DFT results

a free-standing (101) film of 8 cation layers cut from polar orthorhombic (Pca21) HfO2 (polar axis c, with 3 × (O added as a peroxide) on each face per 36 Å² cell) was studied in PBEsol on r2SCAN+rVV10 geometries (remark: not checked against measurements; it may have no barrier to the lower form; only metastable), where its vacuum level at the polarization's positive face minus that at its negative face equals -2.61 eV.
Within r2SCAN on r2SCAN+rVV10 geometries, a freestanding ZrO$_2$ membrane with (001) faces and 12 cation layers, derived from the polar oIII polymorph (Pca2_1) (polar axis c, with 1 × (OH⁻ added on the positive face and H⁺ added on the negative face) per 27 Å² cell) (remark: not checked against measurements; sensitive to the arrangement of H) is found to have a vacuum level at the polarization's positive face minus that at its negative face of 0.35 eV.
a freestanding Hf$_{0.5}$Zr$_{0.5}$O$_2$ membrane with (111) faces and 5 cation layers, derived from the polar oIII polymorph (Pca2_1) (polar axis c, Hf and Zr in alternate planes, with 1 × (NH2⁻ added on the positive face and H⁺ added on the negative face) per 45 Å² cell) was studied in r2SCAN on r2SCAN+rVV10 geometries (remark: not checked against measurements; sensitive to the arrangement of H), where its vacuum level at the polarization's positive face minus that at its negative face equals 0.21 eV.